Calculated properties

[DFT (r2SCAN)] Ba4PtPd2 in I-42d, Al substituting for Pt, 1 in 4: substitution energy = 2.10 eV